We ran PBEsol on the (11-20) facet of CsSmS2 (cesium samarium sulfide) (space group R-3m) (t_film = 6.2 Å) and found that its magnetic moment per atom is 1.25 Bohr magnetons per atom. We ran N12 on the (110) surface of inverse Heusler Mn2CoGa (space group F-43m) (6.0 Å film) (remark: doubtful) and found that its magnetic moment per atom is 1.08 Bohr magnetons per atom. We ran HSE06+D3(BJ) on a two-dimensional crystal of PdCuBr6 (palladium copper bromide) (space group C2/m) (number of layers: 1) and found that its magnetic moment per atom is 0.12 Bohr magnetons per atom. When the (11-20) facet of Ru-Co compound Ru2Co (space group P-6m2) (t_film = 6.6 Å) is calculated with r2SCAN+rVV10, the magnetic moment per atom is 1.03 Bohr magnetons per atom. When the (010) facet of MnAlB (manganese aluminum boride) (space group C2/m) (t_film = 4.4 Å) is calculated with r2SCAN+rVV10, the magnetic moment per atom is 0.75 Bohr magnetons per atom. We ran HSE12 on the (11-20) facet of Fe-Ga compound Fe3Ga2 (space group R-3m) (t_film = 8.1 Å) (remark: doubtful: the cells may be in different spin or electronic states, so their differences needn't come from the stated change) and found that its magnetic moment per atom is 1.70 Bohr magnetons per atom. When the Re-Mo-Au compound ReMoAu10 (space group Imm2) is calculated with HSE06, the magnetic moment per atom is 0.49 Bohr magnetons per atom. We ran rev-vdW-DF2+SOC on the (11-20) facet of Mo-Co-Ni compound MoCoNi (space group P3m1) (t_film = 3.9 Å) and found that its magnetic moment per atom is 0.37 Bohr magnetons per atom. We ran LDA on the Fe-Ga compound Fe5Ga (space group C2/m) and found that its magnetic moment per atom is 1.87 Bohr magnetons per atom. When a (001) thin film of Co-Ni compound CoNi (t_film ≈ 8 Å, surface ∥ parent {10-11}_hex) is calculated with PBEsol, the magnetic moment per atom is 1.19 Bohr magnetons per atom. When a (001) film of HfTi2VO8 (about 10 Å thick (on the ordered crystal's own axes), with Se for the outermost O) is calculated with r²SCAN, the magnetic moment per atom is 0.14 Bohr magnetons per atom. When SnVPtS6 (tin vanadium platinum sulfide) (space group Cm) is calculated with r2SCAN+rVV10, the magnetic moment per atom is 0.11 Bohr magnetons per atom.